DFT results

According to r²SCAN+U+rVV10, orthorhombic NaNiPO₄·H₂O (Pmn2₁, #31) has a magnetization M of 0.0 μB/atom.
According to PBE, monoclinic BiLaSr₂O₆ (P2₁, #4) has a magnetization M of 0.0 μB/atom.
According to r²SCAN+U, tetragonal Ti₃Ce₂O₉ (P4/mmm, #123) (remark: the magnetic order is undecided) has a magnetization M of 0.1 μB/atom.
According to r²SCAN+rVV10, Cs2CaHgBr6 (Fm-3m) has a magnetization M of 0.0 μB/atom.
At the r²SCAN+rVV10 level, VOBr2 (C2) shows a magnetization M of 0.0 μB/atom.
At the r2SCAN level, orthorhombic Mn₄GeS₈ (F222, #22) shows a magnetization M of 0.0 μB/atom.
At the r2SCAN level, tetragonal Pb₂AgSbTe₄ (P4/mmm, #123) shows a magnetization M of 0.0 μB/atom.
At the r2SCAN level, monoclinic Mn₅CuNa₄O₁₀ (C2/m, #12) shows a magnetization M of 0.0 μB/atom.
According to PBE, orthorhombic La₂SeS₂ (Pnma, #62) has a magnetization M of 0.0 μB/atom.
At the r2SCAN level, trigonal Mo₂LuCsO₈ (P-3m1, #164) shows a magnetization M of 0.0 μB/atom.
According to r2SCAN, tetragonal PaCAs (P4/nmm, #129) has a magnetization M of 0.0 μB/atom.
At the PBE level, trigonal ZrYN₂Cl (P3m1, #156) shows a magnetization M of 0.0 μB/atom.
According to r2SCAN, orthorhombic InZn₄Pt₆Na (Cmmm, #65) has a magnetization M of 0.0 μB/atom.
According to r²SCAN+rVV10, monoclinic In₂Se₂S (Cm, #8) has a magnetization M of 0.0 μB/atom.
According to r²SCAN+rVV10, tetragonal Li₈Sb₂Se (I4/mmm, #139) has a magnetization M of 0.0 μB/atom.
According to r2SCAN, orthorhombic HfNa₂F₆ (Fddd, #70) has a magnetization M of 0.0 μB/atom.
According to PBE, cubic Ga₃Mg (Pm-3m, #221) has a magnetization M of 0.0 μB/atom.
According to r2SCAN, orthorhombic W₂Pa₂O₁₁ (Cmm2, #35) has a magnetization M of 0.0 μB/atom.
According to r²SCAN+rVV10, Ag2AuI3 (Cmc21) has a magnetization M of 0.0 μB/atom.
According to r²SCAN+rVV10, tetragonal Co₂P (P4/nmm, #129) has a magnetization M of 0.0 μB/atom.
According to r²SCAN+rVV10, β-BiI has a magnetization M of 0.0 μB/atom.
At the r2SCAN level, cubic GaW₂Ta (Fm-3m, #225) shows a magnetization M of 0.0 μB/atom.
At the r2SCAN level, KHgP (P-6m2) shows a magnetization M of 0.0 μB/atom.
According to r2SCAN, cubic CdPtSm₄ (F-43m, #216) (remark: 4f moments left out) has a magnetization M of 0.0 μB/atom.